First-principles data

1. P6/mmm CoSn(10-10) on R-3m YOF(0001): r2SCAN+rVV10 shortest interatomic distance across the interface 2.07 Å
2. Pm-3m Sc3InN(100) on P21/c Ag2SiS3(001): r2SCAN+rVV10 shortest interatomic distance across the interface 2.50 Å, dipole-induced potential shift at the interface -0.895 eV
3. bcc molybdenum(110) grown on monoclinic yttrium orthosilicate (11-1): r2SCAN+rVV10 shortest interatomic distance across the interface 2.08 Å, dipole-induced potential shift at the interface 2.29 eV
4. Pnma Ru4Si3(001) on Fm-3m GeTe(100): r2SCAN+rVV10 shortest interatomic distance across the interface 2.47 Å, dipole-induced potential shift at the interface 0.187 eV
5. Im-3m Fe(110) on P42/nmc HfO2(101), fit 3: r2SCAN+rVV10 shortest interatomic distance across the interface 2.02 Å, dipole-induced potential shift at the interface 0.899 eV
6. fluorite-type nickel disilicide (111) grown on cubic boron phosphide (111)A, fit 3: r2SCAN+rVV10 shortest interatomic distance across the interface 2.01 Å, dipole-induced potential shift at the interface -1.42 eV
7. P63/mmc Ru(0001) on F-43m InP(111)B: r2SCAN+rVV10 shortest interatomic distance across the interface 2.32 Å, dipole-induced potential shift at the interface -0.122 eV
8. tetragonal pentavanadium trisilicide (100) grown on trigonal BaMg2Sb2(10-11): r2SCAN+rVV10 shortest interatomic distance across the interface 2.67 Å, dipole-induced potential shift at the interface 0.698 eV
9. orthorhombic ditungsten carbide (010) grown on triclinic calcium pyrovanadate (101), fit 2: r2SCAN+rVV10 shortest interatomic distance across the interface 1.87 Å
10. Pm-3m TaIr3(110) on P42/mnm SnO2(110): r2SCAN+rVV10 shortest interatomic distance across the interface 1.95 Å, dipole-induced potential shift at the interface -2.05 eV
11. I4/mmm TiGa3(101) on Fm-3m Rb2S(111), fit 2: r2SCAN+rVV10 shortest interatomic distance across the interface 2.31 Å, dipole-induced potential shift at the interface 3.23 eV
12. tetragonal titanium aluminide (001) grown on PbFCl-type barium hydride chloride (001): r2SCAN+rVV10 shortest interatomic distance across the interface 2.53 Å, dipole-induced potential shift at the interface 1.96 eV
13. tetragonal pentatungsten trisilicide (110) grown on orthorhombic Ba2ZnSb2(010): r2SCAN+rVV10 shortest interatomic distance across the interface 2.84 Å, dipole-induced potential shift at the interface 2.20 eV
14. 1T'-MoTe2(001) grown on cubic lead selenide (100): r2SCAN+rVV10 shortest interatomic distance across the interface 3.59 Å, dipole-induced potential shift at the interface 0.202 eV
15. P4/nmm ZrS(001) on Fm-3m BaS(100): r2SCAN+rVV10 shortest interatomic distance across the interface 2.86 Å, dipole-induced potential shift at the interface 0.735 eV
16. orthorhombic dinickel germanide (001) grown on rhombohedral MgAl2Se4(0001): r2SCAN+rVV10 shortest interatomic distance across the interface 2.37 Å, dipole-induced potential shift at the interface 0.936 eV
17. cubic ZrIr3(111) grown on orthorhombic platinum tetrafluoride (010), fit 2: r2SCAN+rVV10 shortest interatomic distance across the interface 1.93 Å, dipole-induced potential shift at the interface -4.08 eV
18. Im-3m Fe(100) on Amm2 KNbO3(100), fit 2: r2SCAN+rVV10 shortest interatomic distance across the interface 2.03 Å, dipole-induced potential shift at the interface 1.68 eV
19. trigonal discandium carbide (0001) grown on rhombohedral cadmium cyanamide (01-12): r2SCAN+rVV10 shortest interatomic distance across the interface 2.19 Å, dipole-induced potential shift at the interface 0.475 eV
20. hexagonal hafnium(10-11) grown on α-BiNbO4(010): r2SCAN+rVV10 shortest interatomic distance across the interface 1.99 Å, dipole-induced potential shift at the interface 1.72 eV
21. I41/amd Sn(100) on I-42m Cu2ZnGeSe4(001), fit 2: r2SCAN+rVV10 shortest interatomic distance across the interface 2.59 Å, dipole-induced potential shift at the interface -0.423 eV
22. hexagonal aluminum diboride (0001) grown on cubic SiGe(110): r2SCAN+rVV10 shortest interatomic distance across the interface 2.04 Å, dipole-induced potential shift at the interface 1.21 eV
23. cubic LaCd(110) grown on c-BN(110): r2SCAN+rVV10 shortest interatomic distance across the interface 2.44 Å, dipole-induced potential shift at the interface -1.28 eV
24. triclinic CaGe2O5(100) grown on silica(110) [I-42d]: r2SCAN+rVV10 shortest interatomic distance across the interface 1.62 Å, dipole-induced potential shift at the interface -0.487 eV
25. Pm-3m CoAl(110) on R-3m KSmS2(10-14): r2SCAN+rVV10 shortest interatomic distance across the interface 2.34 Å, dipole-induced potential shift at the interface 2.30 eV
26. Fm-3m Ca(111) on Pnma Ca3SiO(110), fit 3: r2SCAN+rVV10 shortest interatomic distance across the interface 2.43 Å, dipole-induced potential shift at the interface 0.510 eV
27. fcc palladium(100) grown on zircon-type hafnium silicate (110): r2SCAN+rVV10 shortest interatomic distance across the interface 2.16 Å, dipole-induced potential shift at the interface -0.0108 eV
28. cubic calcium(111) grown on 4H silicon carbide (10-10): r2SCAN+rVV10 shortest interatomic distance across the interface 2.32 Å, dipole-induced potential shift at the interface -2.27 eV
29. rhombohedral nickel subsulfide (01-12) grown on tetragonal Ba3In2O6(001), fit 2: r2SCAN+rVV10 shortest interatomic distance across the interface 1.82 Å, dipole-induced potential shift at the interface 2.21 eV
30. hexagonal chromium aluminum carbide (0001) grown on orthorhombic barium metasilicate (001): r2SCAN+rVV10 shortest interatomic distance across the interface 2.14 Å, dipole-induced potential shift at the interface 3.53 eV
31. Pm-3m CoGa(111) on I222 Ag2BaSnSe4(010): r2SCAN+rVV10 shortest interatomic distance across the interface 2.30 Å, dipole-induced potential shift at the interface -0.468 eV
32. Im-3m Nb(110) on Fd-3m C(110): r2SCAN+rVV10 shortest interatomic distance across the interface 2.06 Å